{"compound": "zinc blende Si0.5Ge0.5", "system": "Ge monovacancy (V_{Ge}), an ordered alloy, charge -2, spin 1, about D2d symmetry, nucleus: Ge with 4 Si at 2.40 to 2.43 Å, 2.43 Å from the atom with the most spin, mean of 8 alike", "method": "HSE", "remark": "a lower, rearranged state exists; the state is in doubt; the isotropic part lacks core polarization", "principal ⁷³Ge hyperfine value (smallest in size) [MHz]": -0.95, "principal ⁷³Ge hyperfine value (middle in size) [MHz]": -1.10, "principal ⁷³Ge hyperfine value (largest in size) [MHz]": -2.60}